We ran LDA on the (110) surface of B2 CoFe in Pm-3m (9.9 Å film) and found that its electron work function is 5.2 eV.